First-principles data

Ga5P3As2 [R3m] / GGA-PBE / a: 3.960 Å / unit cell dimension c: 48.52 Å / volumetric mass density: 4.472 g cm⁻³ / average nearest-neighbor distance: 2.403 Å / shortest center-to-vertex distance in the P coordination polyhedron: 2.384 Å / first-shell P bond distance (max.): 2.412 Å
Au<sub>2</sub>Ag<sub>3</sub>Zn<sub>3</sub> [#99] / PET-MAD-S 1.6 (machine-learned potential) / formation energy per atom: -0.11 eV atom⁻¹
calcite calcium carbonate [#167], +2.25% [1-100]/[0001] shear strain / WC (remark: doubtful) / average electron effective mass: 2.10 m₀
Li<sub>6</sub>CdIn<sub>5</sub> [#156], (0001) biaxial strain, ε<sub>∥</sub> = -2.4%, ε<sub>⊥</sub> = 0 / GGA-PBE (remark: doubtful) / average DOS within approximately ±0.4 eV of the Fermi level: 0.133 states/eV per atom
lanthanum yttriate (LaYO<sub>3</sub>) [#156], at a pressure of 10 GPa / PET-OMat-S (machine-learned potential) / lowest optical phonon frequency at Γ (imaginary shown as negative): 129.0 cm^-1
HfSnSe<sub>4</sub> [#65] / GGA-PBEsol / average DOS within approximately ±0.2 eV of the Fermi level: 0.261 states/eV per atom
MoRe3 [P63/mmc] / DFT-LDA (remark: doubtful: it includes the strain energy of another functional's geometry) / relative energy vs. the Pmm2 polymorph: -2.06 meV/atom
Al<sub>2</sub>B<sub>2</sub>N<sub>3</sub>As [#8] / GGA-PBEsol / formation energy per atom: -0.52 eV atom⁻¹
Ti2Pt2SiGe [P-4m2], -0.8% biaxial strain in the (001) plane / PET-OMat-S (machine-learned potential) / atomic volume: 17.4 Å³ per atom
CdSiN<sub>2</sub> [#156], at a pressure of 3 GPa / r2SCAN meta-GGA / atomic volume: 11.9 Å³ per atom
Ti<sub>2</sub>TaAl<sub>3</sub> [#123] / DFT-LDA / average DOS within approximately ±0.2 eV of the Fermi level: 0.695 states/eV per atom
LaYSc<sub>2</sub>O<sub>6</sub> [#164], (10-10) biaxial strain, ε<sub>∥</sub> = +3%, ε<sub>⊥</sub> = 0 / MACE-MPA-0 (machine-learned potential) / energy difference ΔE with respect to the unstrained lattice: 23.81 meV/atom / mean in-plane stress (negative in compression): 8.191 GPa